First-principles data

Q: What does r2SCAN-D4//PBE0-D3(BJ) give for the gas-phase reaction Ga(vinyl)3 → GaH(vinyl)2 + C2H2 (remark: not checked against measurements)?
A: The heat of reaction at 298 K (ΔH, negative if exothermic) is 178.3 kJ/mol.

Q: What does PBEsol on rescaled r2SCAN geometries give for an unsupported nanowire of diameter 0.77 nm with its axis along [100], made of NiSi [Pnma] (20-atom Ni10Si10 repeat unit, axial transport at 300 K) (remark: not checked against measurements; partly reconstructed from the ideal cut)?
A: The ballistic quantum conductance at ΔEF = -0.2 eV is 2.54 G₀, the ballistic quantum conductance at ΔEF = -0.1 eV is 1.68 G₀, the ballistic quantum conductance at ΔEF = +0.1 eV is 2.98 G₀ and the ballistic quantum conductance at ΔEF = +0.2 eV is 2.92 G₀.